Simulation summary

According to r2SCAN with HSE06 band edges, interstitial Si in GaAl3P4 (P-43m) (an ordered alloy) (remark: a lower state may be missing) has a ZPL energy for hole capture by the 0 charge state of 1.26 eV, a reorganisation energy λ for hole capture by a centre of charge 0 of 0.36 eV, a mean phonon energy of the q → q + 1 hole-capture transition with q = 0 of 34 meV, a classical barrier for nonradiative hole capture in charge state 0 of 0.56 eV and an emission FWHM at room temperature for hole capture in charge state 0 of 0.34 eV. According to DD-RSH-CAM, the point defect Nb_Be in wurtzite BeO has an E_ZPL (electron capture, initial charge +2) of 6.75 eV, a reorganization energy for electron capture by the q = +2 defect of 1.27 eV, a mean phonon energy ħω for electron capture at q = +2 of 108 meV, a lower bound on the electron–phonon coupling strength (Huang–Rhys S) for electron capture at defect charge +2 of 11.7, a configuration-coordinate crossing-point barrier for electron capture by the +2 charge state of 5.91 eV and a free-to-bound emission peak (radiative electron capture, initial q = +2) of 5.48 eV. According to DD-RSH-CAM, Pt on Ta's site in ferroelectric LiTaO3 (R3c) (remark: a charge may not be stable) has an E_ZPL (electron capture, initial charge 0) of 4.17 eV, a reorganization energy for electron capture by the q = 0 defect of 1.43 eV, a mean phonon energy ħω for electron capture at q = 0 of 58 meV, a lower bound on the electron–phonon coupling strength (Huang–Rhys S) for electron capture at defect charge 0 of 24.7, a configuration-coordinate crossing-point barrier for electron capture by the 0 charge state of 1.32 eV and a free-to-bound emission peak (radiative electron capture, initial q = 0) of 2.75 eV. At the r2SCAN+rVV10 with HSE06 band edges level, the point defect Coᵢ in α-MoTe₂ (remark: a lower state may be missing) shows an E_ZPL (electron capture, initial charge +1) of 0.80 eV, a reorganization energy for electron capture by the q = +1 defect of 0.11 eV, a mean phonon energy ħω for electron capture at q = +1 of 13 meV, a lower bound on the electron–phonon coupling strength (Huang–Rhys S) for electron capture at defect charge +1 of 8.0, a configuration-coordinate crossing-point barrier for electron capture by the +1 charge state of 1.15 eV and a luminescence band width at room temperature for capture of an electron by the defect with charge +1 of 0.18 eV. According to r2SCAN with HSE06 band edges, Pd on Al's site in rhombohedral LaAlO3 (R-3c) has a ZPL energy for hole capture by the 0 charge state of 2.86 eV, a reorganisation energy λ for hole capture by a centre of charge 0 of 1.16 eV, a mean phonon energy of the q → q + 1 hole-capture transition with q = 0 of 69 meV, a lower limit of the Huang-Rhys parameter for hole capture at q = 0 of 17.0, a classical barrier for nonradiative hole capture in charge state 0 of 0.61 eV and an emission FWHM at room temperature for hole capture in charge state 0 of 0.71 eV. According to r2SCAN with HSE06 band edges, the point defect Mnᵢ in Si₂CN₄ (Aea2) (remark: a lower state may be missing) has a ZPL energy for hole capture by the 0 charge state of 3.18 eV, a reorganisation energy λ for hole capture by a centre of charge 0 of 1.90 eV, a mean phonon energy of the q → q + 1 hole-capture transition with q = 0 of 75 meV, a lower limit of the Huang-Rhys parameter for hole capture at q = 0 of 25.3, a classical barrier for nonradiative hole capture in charge state 0 of 0.22 eV and an emission FWHM at room temperature for hole capture in charge state 0 of 0.94 eV. At the HSE level, interstitial C in β-Ga2O3 (C2/m) (remark: a lower state may be missing; a charge may not be stable; this method missed its lab check on levels) shows a ZPL energy for hole capture by the -1 charge state of 3.64 eV, a reorganisation energy λ for hole capture by a centre of charge -1 of 1.66 eV, a mean phonon energy of the q → q + 1 hole-capture transition with q = -1 of 72 meV, a classical barrier for nonradiative hole capture in charge state -1 of 0.59 eV, a luminescence band maximum for radiative capture of a hole by the defect with charge -1 of 1.98 eV and an emission FWHM at room temperature for hole capture in charge state -1 of 0.87 eV. According to r2SCAN+rVV10 with HSE06 band edges, the point defect W_Ga in ordered Ga₀.₅Al₀.₅Sb (P4̄m2) (ordered phase of the alloy) has a ZPL energy for hole capture by the 0 charge state of 0.68 eV, a reorganisation energy λ for hole capture by a centre of charge 0 of 0.06 eV and an emission FWHM at room temperature for hole capture in charge state 0 of 0.13 eV. At the r2SCAN with HSE06 band edges level, the point defect Bi_C in B₄C (Cm) (lattice site of multiplicity 2 and Wyckoff letter a, bonded to 6 B, bond lengths averaging 1.74 Å) (remark: this method missed its lab check on levels) shows a ZPL energy for hole capture by the -1 charge state of 2.64 eV, a reorganisation energy λ for hole capture by a centre of charge -1 of 0.42 eV, a mean phonon energy of the q → q + 1 hole-capture transition with q = -1 of 86 meV, a lower limit of the Huang-Rhys parameter for hole capture at q = -1 of 4.9, a classical barrier for nonradiative hole capture in charge state -1 of 2.96 eV and an emission FWHM at room temperature for hole capture in charge state -1 of 0.46 eV. According to DD-RSH-CAM, the point defect Si_S in ordered GeSe₀.₇₅S₀.₂₅ (P1̄) (ordered phase of the alloy) (remark: may be too deep; a charge may not be stable) has an E_ZPL (electron capture, initial charge -1) of 0.80 eV, a reorganization energy for electron capture by the q = -1 defect of 0.15 eV, a mean phonon energy ħω for electron capture at q = -1 of 23 meV, a lower bound on the electron–phonon coupling strength (Huang–Rhys S) for electron capture at defect charge -1 of 6.8, a configuration-coordinate crossing-point barrier for electron capture by the -1 charge state of 0.69 eV and a free-to-bound emission peak (radiative electron capture, initial q = -1) of 0.65 eV. According to DD-RSH-CAM, the point defect Hf_Mg in ordered Mg₀.₅Zn₀.₅Se (P4̄m2) (ordered phase of the alloy) has a ZPL energy for hole capture by the +1 charge state of 2.31 eV, a reorganisation energy λ for hole capture by a centre of charge +1 of 0.36 eV, a mean phonon energy of the q → q + 1 hole-capture transition with q = +1 of 27 meV, a lower limit of the Huang-Rhys parameter for hole capture at q = +1 of 13.4, a classical barrier for nonradiative hole capture in charge state +1 of 2.63 eV and a luminescence band maximum for radiative capture of a hole by the defect with charge +1 of 1.95 eV. According to r2SCAN with HSE06 band edges, interstitial Fe in zinc-blende ZnS (F-43m) (remark: a lower state may be missing) has an E_ZPL (electron capture, initial charge +2) of 2.07 eV, a reorganization energy for electron capture by the q = +2 defect of 0.44 eV, a mean phonon energy ħω for electron capture at q = +2 of 25 meV, a lower bound on the electron–phonon coupling strength (Huang–Rhys S) for electron capture at defect charge +2 of 17.5, a configuration-coordinate crossing-point barrier for electron capture by the +2 charge state of 1.49 eV and a luminescence band width at room temperature for capture of an electron by the defect with charge +2 of 0.37 eV.